Simulation summary

a NiS (02-21) contact on Ca3PN (110) was studied in r²SCAN+rVV10 with HSE06 band edges (remark: this method failed a lab check: a barrier's change between two metals on one substrate), where its electron injection barrier equals 1.62 eV and its hole injection barrier equals 0.00 eV.
amorphous Sc0.6Zr0.4O1.7 on monolayer MoS2 was studied in r²SCAN with hybrid band edges (remark: a learned potential made the glass; this method failed its lab check), where its conduction band discontinuity (Sc0.6Zr0.4O1.7 minus MoS2) equals 2.392 eV and its valence band discontinuity (barrier for holes from MoS2 into Sc0.6Zr0.4O1.7) equals 1.156 eV.
Er5Si3 on Si(111), with segregated As was studied in r²SCAN with HSE06 band edges (remark: this method failed its lab check; 4f levels left out), where its electron injection barrier equals 0.32 eV and its hole injection barrier equals 0.79 eV.
a Ta2Se (001) contact on SiC (110) [F-43m] was studied in r²SCAN+rVV10 with HSE06 band edges (remark: this method failed a lab check: a barrier's change between two metals on one substrate), where its electron injection barrier equals 0.43 eV and its hole injection barrier equals 1.80 eV.